Computed values

With r2SCAN, we obtain for Ni₂InGa (#194) a closest Ni–Ga contact distance of 2.42 Å and a closest Ni–In contact distance of 2.67 Å.

Calculations on Ca₃GeTe₄ (#31) with r²SCAN+rVV10 yield a closest Ge–Te contact distance of 2.79 Å and a closest Ca–Te contact distance of 3.14 Å.

With r²SCAN+rVV10, we obtain for Sc₂SeI₂ (#166) a closest Sc–Se contact distance of 2.68 Å and a closest Sc–I contact distance of 2.98 Å.

With r2SCAN, we obtain for Y₂HfCo₉ (#166) a first-neighbor distance r(Co–Co) of 2.35 Å, a closest Hf–Co contact distance of 2.83 Å and a closest Y–Co contact distance of 2.87 Å.

With r2SCAN, we obtain for LaCuZn₂ (#216) a closest Cu–Zn contact distance of 2.93 Å and a closest La–Zn contact distance of 2.93 Å.

Calculations on U₃Co₄Ge₇ (#139) with r2SCAN yield a closest Co–Ge contact distance of 2.29 Å, a closest U–Co contact distance of 2.94 Å and a closest U–Ge contact distance of 2.94 Å.

Calculations on NbW₂Si₆ (#21) with r2SCAN yield a first-neighbor distance r(Si–Si) of 2.53 Å, a closest W–Si contact distance of 2.55 Å and a closest Nb–Si contact distance of 2.58 Å.

Calculations on C₆H₁₆Cl₄CoN₂ (#15) with r²SCAN+rVV10 yield a closest N–H contact distance of 1.03 Å, a closest H–C contact distance of 1.09 Å, a closest H–Cl contact distance of 2.12 Å and a closest Co–Cl contact distance of 2.25 Å.

Calculations on Cu₁₂Ga₃Si (#123) with r2SCAN yield a first-neighbor distance r(Cu–Cu) of 2.52 Å, a closest Cu–Si contact distance of 2.52 Å and a closest Cu–Ga contact distance of 2.57 Å.

With r2SCAN, we obtain for SrAu3Ga4 (P4/mmm) a closest Au–Ga contact distance of 2.62 Å and a closest Sr–Au contact distance of 3.40 Å.

Calculations on TlFe(SeO₄)₂ (#148) with r²SCAN+U yield a closest Se–O contact distance of 1.62 Å, a closest Fe–O contact distance of 2.01 Å and a closest Tl–O contact distance of 3.01 Å.

Calculations on RbKMnF₆ (#216) with r²SCAN+U yield a closest Mn–F contact distance of 1.81 Å, a closest K–F contact distance of 2.95 Å and a closest Rb–F contact distance of 2.95 Å.

With r2SCAN, we obtain for CaCuPdF₆ (#102) a closest Cu–F contact distance of 1.92 Å, a closest Pd–F contact distance of 2.13 Å and a closest Ca–F contact distance of 2.20 Å.

Calculations on Y₂W₂O₉ (#2) with r2SCAN yield a closest W–O contact distance of 1.79 Å and a closest Y–O contact distance of 2.30 Å.

With r2SCAN, we obtain for Pt₅CuAg₂ (#139) a closest Pt–Cu contact distance of 2.71 Å, a first-neighbor distance r(Pt–Pt) of 2.71 Å and a first-neighbor distance r(Ag–Ag) of 2.76 Å.

Calculations on RbCaSbBr₆ (#149) with r²SCAN+rVV10 yield a closest Sb–Br contact distance of 2.82 Å, a closest Ca–Br contact distance of 2.88 Å and a closest Rb–Br contact distance of 3.37 Å.

Calculations on SrSbO₂F (#11) with r2SCAN yield a closest Sb–O contact distance of 1.92 Å and a closest Sr–F contact distance of 2.42 Å.

Calculations on CsCu2F4 (C2/c) with r²SCAN+U yield a closest Cu–F contact distance of 1.89 Å and a closest Cs–F contact distance of 2.96 Å.

Calculations on Y4BSeS2 (I-4m2) with r2SCAN yield a closest Y–B contact distance of 2.58 Å, a closest Y–S contact distance of 2.75 Å and a closest Y–Se contact distance of 2.79 Å.

Calculations on cubic silver(I) tungstate with r2SCAN yield a closest W–O contact distance of 1.79 Å and a closest Ag–O contact distance of 2.48 Å.

With r2SCAN, we obtain for Sc₄Ni₃Rh (#47) a closest Sc–Ni contact distance of 2.71 Å and a closest Sc–Rh contact distance of 2.74 Å.

Calculations on strontium vanadate chlorapatite (Sr₅V₃O₁₂Cl) with r2SCAN yield a closest V–O contact distance of 1.70 Å, a closest Sr–O contact distance of 2.45 Å and a closest Sr–Cl contact distance of 3.16 Å.

With r2SCAN, we obtain for SrRhAsO₆ (#149) a closest As–O contact distance of 1.84 Å, a closest Rh–O contact distance of 1.95 Å and a closest Sr–O contact distance of 2.53 Å.

With r²SCAN+rVV10, we obtain for Na₂Bi₂US₆ (#12) a closest U–S contact distance of 2.68 Å, a closest Bi–S contact distance of 2.77 Å and a closest Na–S contact distance of 2.90 Å.

With r2SCAN, we obtain for KAgPb₂ (#63) a closest Ag–Pb contact distance of 2.98 Å and a closest K–Ag contact distance of 3.39 Å.

With r²SCAN+rVV10, we obtain for Cs₄La₃CeTe₈ (#166) a closest Ce–Te contact distance of 3.23 Å, a closest La–Te contact distance of 3.24 Å and a closest Cs–Te contact distance of 3.81 Å.

With r2SCAN, we obtain for ZrCrAl₄ (#51) a closest Cr–Al contact distance of 2.39 Å and a closest Zr–Cr contact distance of 2.75 Å.

With r2SCAN, we obtain for Y₂FeIr₄B₄ (#69) a closest Fe–B contact distance of 2.02 Å, a closest Ir–B contact distance of 2.15 Å and a closest Y–B contact distance of 2.98 Å.

Calculations on PuHBr₄ (#2) with r²SCAN+rVV10 yield a closest H–Br contact distance of 1.62 Å and a closest Pu–Br contact distance of 2.84 Å.

Calculations on Mg₂Pd₈Ga (#12) with r2SCAN yield a closest Pd–Ga contact distance of 2.57 Å and a closest Mg–Pd contact distance of 2.65 Å.

With r2SCAN, we obtain for Y4Rh2Ir (R-3m) a closest Y–Rh contact distance of 2.93 Å and a closest Y–Ir contact distance of 2.94 Å.

Calculations on CaPd₄Bi₂ (#136) with r2SCAN yield a closest Pd–Bi contact distance of 2.74 Å and a closest Ca–Bi contact distance of 3.30 Å.